ZrMn₆Si₆ (P6/mmm, no. 191)
functional: GGA-PBE
volume: 13 Å³ per atom

GaScN2 (P3m1), on the lattice of GaAlN2
functional: GGA-PBEsol
lowest optical phonon at the zone centre (negative if imaginary): 113.3 cm⁻¹
mean electronic relative permittivity: 6.389
long-wavelength refractive index (mean over directions): 2.528
birefringence (extraordinary less ordinary index): -0.024

Ru2Ni2GeSi (P-6m2)
functional: PET-OMat-S (machine-learned potential)
elastic constant C44: 91.24 GPa

SrSnO₂ (Cmc2₁, no. 36)
functional: DFT-LDA
formation energy: -2.3 eV per atom